* Si$_{28}$B$_6$P$_4$O$_{75}$ glass (a borophosphosilicate with Si, B and P in the atomic proportions 14:3:2), reaction B-O + H2 → B-H + H-O of one molecule with one B-O bond, in the pre-reaction complex at a representative 1.35 Å B–O bond, attacked B coordinated by 3 O, leaving O by 1 B and 1 Si at 142° to the bond: r2SCAN+rVV10 (remark: the glass is a bond-switching model) interatomic distance from the attacked B center to the leaving-group O 1.35 angstrom, interatomic distance from the attacked B center to the attacking H of the reacting molecule 4.20 angstrom, r(attacking H···transferred H) 0.75 angstrom, d(O_leaving–H_transferred) 3.55 angstrom